First-principles data

crystal; case; functional; remark; result
interstitial O2 in a-InGaZnO4 (cooling rate 270 K/ps); mean over sites beside voids, Fermi level at the conduction band minimum, against O2 gas; HSE06 (relaxed in HSE06); "a learned potential made the glass; not checked against measurements, and a related check on crystals missed; without dispersion"; "formation energy in charge state 0 0.73 eV; formation energy in charge state -1 -0.05 eV; formation energy in charge state -2 -0.49 eV"
Al(Me-amd)(CH3) adsorbed on Ru(10-15); Me-amd: N,N'-dimethylacetamidinate; optB88-vdW//rev-vdW-DF2; "the same calculation in rev-vdW-DF2 missed its lab check; some starts fell apart, so it may be short-lived"; formation energy relative to Al(s), CH4(g), NH3(g) and H2(g) 0.44 eV
cyclic C(CCH2)CHCH(O)CHCHCH adsorbed on the Mo(111) surface; -; RPBE//rev-vdW-DF2; the same calculation in rev-vdW-DF2 missed its lab check; formation energy taking CH4(g), H2O(g) and H2(g) as reference states 9.50 eV